DFT results

With DFT (PBEsol), we obtain for cubic perovskite CsCaF₃ ([110]–[001] shear strain: +1.12%) an average nearest-neighbor distance of 2.433 Å, a minimum first-shell distance around F of 2.249 Å and a distance from F to its farthest first-shell neighbor of 2.249 Å.
Calculations on hexagonal TlGaSSe [P6̄m2, #187] (-1% uniaxial strain parallel to [11̄00]) with PBE+D3(BJ) yield an average lateral strain of 0.271 %.
Calculations on CsSnF3 [Pm-3m] with DFT (PBEsol) yield an isotropic shear modulus μ (Hill approximation) of 17.82 GPa, a Hill-averaged Young's modulus of 47.55 GPa, a C11 of 90.58 GPa, a C12 of 26.47 GPa and a C44 of 11.77 GPa.
Calculations on Ge2SSe [P21/c] with rVV10 yield an E_f of -0.35 eV atom⁻¹.